According to GGA-PBE, SrPb (P21/m) has a near-Fermi-level density of states (DOS, window half-width ≈ 0.4 eV) of 0.462 states/eV per atom.
According to LDA, Br substituting for Te (next to 3 Zr) in ZrTaTe4 (P-3m1) (6.25% Br) has a near-Fermi-level density of states (DOS, window half-width ≈ 0.4 eV) of 0.497 states/eV per atom.
At the r²SCAN+D3(BJ)-ATM level, substitutional B on the C site (site 1 of 2) in Si3CGe2 (Cm, No. 8) (1 of 6 replaced) shows a near-Fermi-level density of states (DOS, window half-width ≈ 0.4 eV) of 0.073 states/eV per atom.
According to r²SCAN, a neutral C interstitial in RuCuAl4 (P4/mmm) (24-atom cell) has a near-Fermi-level density of states (DOS, window half-width ≈ 0.4 eV) of 0.311 states/eV per atom.
At the GGA-PBE level, NaZnH3 (Pm-3m, No. 221) shows a near-Fermi-level density of states (DOS, window half-width ≈ 0.4 eV) of 0.055 states/eV per atom.
At the LDA level, Pt3SSe5 (Cm, No. 8) shows a near-Fermi-level density of states (DOS, window half-width ≈ 0.4 eV) of 0.229 states/eV per atom.
At the GGA-PBEsol level, Ta2W2C3N (Fmm2, No. 42) (remark: doubtful) shows a near-Fermi-level density of states (DOS, window half-width ≈ 0.4 eV) of 0.339 states/eV per atom.
At the r²SCAN level, substitutional W on the Hf site in C15 HfZn2 (1 of 8 replaced) shows a near-Fermi-level density of states (DOS, window half-width ≈ 0.4 eV) of 0.801 states/eV per atom.
At the GGA-PBE level, a neutral Hf vacancy defect (site 1 of 2) in ordered Hf0.5Zr0.25Ti0.25N (Pmm2, No. 25) (supercell of 32 atoms) shows a near-Fermi-level density of states (DOS, window half-width ≈ 0.4 eV) of 0.358 states/eV per atom.
At the GGA-PBEsol level, AgBiO3 (R-3, No. 148) (remark: doubtful) shows a near-Fermi-level density of states (DOS, window half-width ≈ 0.4 eV) of 0.242 states/eV per atom.
According to rVV10, substitutional Ga on the Si site (next to 4 Ge) in Ge3Si2C (P3m1, No. 156) (1 of 8 replaced) has a near-Fermi-level density of states (DOS, window half-width ≈ 0.4 eV) of 0.149 states/eV per atom.
According to LAK, substitutional Sb on the Pb site in A15 Nb3Pb (Pm-3n, No. 223) (1 of 8 replaced) has a near-Fermi-level density of states (DOS, window half-width ≈ 0.4 eV) of 1.011 states/eV per atom.
According to GGA-PBEsol, NbMoS4 (P-6m2, No. 187) has a near-Fermi-level density of states (DOS, window half-width ≈ 0.4 eV) of 0.361 states/eV per atom.
According to GGA-PBEsol, MnP-type PdGe(010) (Pnma, No. 62) (5.4 Å thick) has a near-Fermi-level density of states (DOS, window half-width ≈ 0.4 eV) of 0.447 states/eV per atom.
According to GGA-PBE, a 2D sheet of Ta3CrSe8 has a near-Fermi-level density of states (DOS, window half-width ≈ 0.4 eV) of 0.321 states/eV per atom, an electron spin polarization in an energy window around EF of -21.05 % and a maximum spin magnetic moment on a single atom of 2.311 μB.
At the GGA-PBE level, Nb2W3C2N3 (P-6m2, No. 187) shows a near-Fermi-level density of states (DOS, window half-width ≈ 0.4 eV) of 0.297 states/eV per atom.
According to r²SCAN, PaPt3 (P63/mmc, No. 194) has a near-Fermi-level density of states (DOS, window half-width ≈ 0.4 eV) of 0.514 states/eV per atom.
At the GGA-PBE level, AlBSb2 (P3m1, No. 156) shows a near-Fermi-level density of states (DOS, window half-width ≈ 0.4 eV) of 0.103 states/eV per atom.
According to GGA-PBE, ordered LiMg0.5Zn0.5Ag2 (C2/m, No. 12) has a near-Fermi-level density of states (DOS, window half-width ≈ 0.4 eV) of 0.303 states/eV per atom.
At the GGA-PBE level, Hf2ZrTi4N7 (I4mm) shows a near-Fermi-level density of states (DOS, window half-width ≈ 0.4 eV) of 0.378 states/eV per atom.
According to TPSS, substitutional Te on the P site in filled skutterudite LaOs4P12 (1 of 24 replaced) (remark: doubtful) has a near-Fermi-level density of states (DOS, window half-width ≈ 0.4 eV) of 0.127 states/eV per atom.
At the GGA-PBEsol level, Co2P (I4/mmm, No. 139) (+1.5% biaxial strain in the (001) plane) shows a near-Fermi-level density of states (DOS, window half-width ≈ 0.4 eV) of 0.626 states/eV per atom.
At the GGA-PBEsol level, a 2D sheet of Ta2PdS6 shows a near-Fermi-level density of states (DOS, window half-width ≈ 0.4 eV) of 0.147 states/eV per atom.
At the LDA level, TaWSe4 (P-3m1, No. 164) shows a near-Fermi-level density of states (DOS, window half-width ≈ 0.4 eV) of 0.365 states/eV per atom.